Calculated properties

At the r2SCAN+rVV10 level, Si-P-B-O glass (cation ratio Si:P:B = 69:16:15) (remark: a learned potential made the glass; the cells have voids) shows a high-frequency relative permittivity (ε_∞) of 2.13 and a static permittivity ε_s of 3.95.